{"compound": "B2PSb", "space_group": "R3m, No. 160", "system": "under uniaxial strain of -3% in the [0001] direction", "method": "DFT-PBEsol", "compression modulus [GPa]": 141}
{"compound": "K2SrC2O6", "space_group": "R-3m", "method": "DFT-PBEsol", "compression modulus [GPa]": 47}
{"compound": "intermetallic ScPt", "space_group": "R-3m, No. 166", "method": "DFT-PBEsol", "compression modulus [GPa]": 152}
{"compound": "gallium monoarsenide", "method": "DFT-PBEsol", "compression modulus [GPa]": 69, "measured": "bulk modulus = 74.8 GPa (single crystal, 300 K, from single-crystal elastic constants)"}